DFT results

MgPbLi₂O₄ (I-4m2) / DFT (r2SCAN) / 6s orbital population per Pb atom (occupied states): 0.9 / centre of gravity of the occupied Pb 6s states with respect to the top of the valence band: -6.84 eV / 6p orbital population per Pb atom (occupied states): 0.9 / centre of gravity of the occupied Pb 6p states with respect to the top of the valence band: -3.34 eV / 2p orbital population per O atom (occupied states): 5.2 / centre of gravity of the occupied O 2p states with respect to the top of the valence band: -1.71 eV
Mg2InSn3 (P4/mmm) / DFT (r2SCAN) / 5s orbital population per In atom (occupied states): 1.5 / indium 5s band centre (filled states only, Fermi level at zero): -4.16 eV / 5p orbital population per In atom (occupied states): 1.5 / indium 5p band centre (filled states only, Fermi level at zero): -3.96 eV / 5s orbital population per Sn atom (occupied states): 1.7 / tin 5s band centre (filled states only, Fermi level at zero): -6.94 eV
SrMoO₆Se (P-1) / DFT (r2SCAN) / 4d orbital population per Mo atom (occupied states): 3.4 / centre of gravity of the occupied Mo 4d states with respect to the top of the valence band: -4.33 eV / 4p orbital population per Se atom (occupied states): 2.1 / centre of gravity of the occupied Se 4p states with respect to the top of the valence band: -4.48 eV / 2p orbital population per O atom (occupied states): 4.9 / centre of gravity of the occupied O 2p states with respect to the top of the valence band: -2.53 eV
CrIn₃Na₃O₈ (R-3m) / r2SCAN+U / 5s orbital population per In atom (occupied states): 0.6 / centre of gravity of the occupied In 5s states with respect to the top of the valence band: -4.80 eV / 5p orbital population per In atom (occupied states): 0.7 / centre of gravity of the occupied In 5p states with respect to the top of the valence band: -3.21 eV / 3d orbital population per Cr atom (occupied states): 3.9 / centre of gravity of the occupied Cr 3d states with respect to the top of the valence band: -2.58 eV